1. Pd3Cu(0001) surface (P63/mmc, No. 194), film thickness 6.7 Å: GGA-PBEsol calculated energy gap 0.00 eV
2. CoSn2 (I4/mcm), Au substituting for Co, 1 in 8: SOGGA11 (remark: doubtful: it includes the strain energy of another functional's geometry) ΔE_sub 0.20 eV
3. KAgC2(110) surface (P4/mmm, No. 123), film thickness 12.0 Å: PET-OMat-S (machine-learned potential) γ_surf 0.11 J m-2
4. Zn5Se3Te2 (R3m, No. 160), neutral interstitial tellurium, pure-element reservoirs, 40-atom supercell: DFT-LDA (remark: doubtful: it includes the strain energy of another functional's geometry) formation energy 2.39 eV
5. Ge3Se2S (Amm2): DFT-LDA density of states within about 0.4 eV of the Fermi energy 0.107 states/eV per atom
6. LaTeSe2O(101) surface (P4/nmm, No. 129), film thickness 7.9 Å: BLYP (remark: doubtful: it includes the strain energy of another functional's geometry) γ_surf 0.38 J m-2
7. YZr4Ru5 (P4/mmm), (110) surface, 9.2 Å film: MACE-MPA-0 (machine-learned potential) γ_surf 1.75 J m-2
8. Ni3O4 (Cmmm), neutral O vacancy (4-fold site), 28-atom cell: HSE06 hybrid DFT net spin magnetic moment per cell 17.99 μ_B, highest spin moment of any atom 1.762 μ_B
9. Ti5MnIr6 (P2/m), (001) surface, 6.6 Å film: HSE06 hybrid DFT (remark: not the ground state) calculated energy gap 0.00 eV
10. VTaCSe2 (P3m1): rVV10 (remark: without LO-TO splitting) highest-frequency Γ mode without LO–TO splitting 559 cm^-1
11. Ca6Pd5 (C2/m), Pt substituting for Pd (site 1 of 3), 1 in 15: DFT-LDA (remark: doubtful: it includes the strain energy of another functional's geometry) ΔE_sub -0.58 eV
12. CrP4 (C2/c), (001) surface, 5.3 Å film: GGA-PBEsol density of states within about 0.2 eV of the Fermi energy 0.588 states/eV per atom
13. Y3IrO7 (Cmcm, No. 63): HSE06 hybrid DFT (remark: doubtful: it includes the strain energy of another functional's geometry) E_f -2.77 eV per atom
14. Co3GaAl3 (R-3m, No. 166), gallium-site lead, substituted fraction x = 1/4: GGA-PBEsol ΔE_sub 2.20 eV
15. MgPbTeSe (P-1): GGA-PBEsol average electron effective mass 0.25 m_e
16. Co4InSe8 (F-43m, No. 216), indium-site germanium, substituted fraction x = 1/4: HISS density of states within about 0.4 eV of the Fermi energy 0.242 states/eV per atom
17. Ca2Pt4CuGe3 (P-4m2, No. 115), neutral copper on the germanium site (4-fold site), pure-element reservoirs, 30-atom supercell: r2SCAN meta-GGA formation energy 0.89 eV
18. TiTaGe (I4/mmm, No. 139): PET-OMat-S (machine-learned potential) polycrystalline shear modulus in the Voigt-Reuss-Hill approximation 33.87 GPa, E_VRH 94.14 GPa, elastic stiffness coefficient c11 168.3 GPa, elastic stiffness coefficient c12 163.8 GPa, elastic stiffness coefficient c13 82.12 GPa, elastic stiffness coefficient c33 292.2 GPa
19. BaPt2Zn2(100) surface (I4/mmm, No. 139), film thickness 6.5 Å: MACE-MPA-0 (machine-learned potential) γ_surf 0.81 J m-2
20. HfCoSi2 (Cmcm, No. 63): r2SCAN+rVV10 volume 14.1 A^3/atom
21. Cs3Au2I (P4/mmm, No. 123), neutral vacant iodine site, pure-element reservoirs, 24-atom supercell: MACE-MPA-0 (machine-learned potential) formation energy 3.18 eV
22. Hf5NbN6 (P-6m2), C substituting for N (site 3 of 3), 1 in 24: r2SCAN meta-GGA ΔE_sub 1.21 eV
23. CrRh2Co(100) surface (I4/mmm, No. 139), film thickness 3.7 Å: GGA-PBEsol (remark: doubtful) density of states within about 0.2 eV of the Fermi energy 1.452 states/eV per atom, spin polarisation in the vicinity of the Fermi level 55.53 %, highest spin moment of any atom 2.754 μ_B
24. Ta4CoSi(101) surface (P4/mcc, No. 124), film thickness 5.8 Å: HISS work function 4.30 eV